Simulation summary

We ran hybrid DFT (HSE06) on barium fluorogermanate in #166 and found that its calculated min. direct gap is 8.56 eV and its calculated band gap with SOC is 8.57 eV.
When Cm(CO3)2 in Cc is calculated with hybrid DFT (HSE06), the calculated min. direct gap is 0.84 eV.
When TiKRbO3 in #11 is calculated with hybrid DFT (HSE06), the calculated min. direct gap is 5.28 eV and the calculated band gap with SOC is 5.28 eV.
When manganese(III) arsenate in #9 is calculated with hybrid DFT (HSE06), the calculated min. direct gap is 2.92 eV.
When CdYFrS3 in #63 is calculated with hybrid DFT (HSE06), the calculated min. direct gap is 3.67 eV, the calculated band gap with SOC is 3.60 eV and the calculated smallest same-k valence-to-conduction gap with SOC is 3.60 eV.
When GaK2RbI4 in #10 is calculated with hybrid DFT (HSE06), the calculated min. direct gap is 3.98 eV, the calculated band gap with SOC is 3.83 eV and the calculated smallest same-k valence-to-conduction gap with SOC is 3.86 eV.
When Cs3SnTe3 in C2/c is calculated with hybrid DFT (HSE06), the calculated min. direct gap is 1.87 eV, the calculated band gap with SOC is 1.78 eV and the calculated smallest same-k valence-to-conduction gap with SOC is 1.78 eV.
When ThIn2HgI6 in #146 is calculated with r2SCAN+rVV10, the calculated min. direct gap is 2.28 eV and the calculated band gap with SOC is 2.00 eV.